Computed values

Formula, Space group, Case, Method, Remark, Change in the rigid work of separation per H atom (from the pure crystal's) [eV]
hexagonal SiC (carborundum), "P6_3mc, #186", "cleavage along a (0001) plane decorated with H interstitials, polytype 4H, 6.1 H per nm² (1 per 2 primitive 2D cells), no net charge, cleavage between atomic planes spaced 1.89 Å, one face Si-terminated, the other C-terminated", r2SCAN+rVV10 on r2SCAN geometries, not checked against measurements; may depend on the slab's thickness, -4.33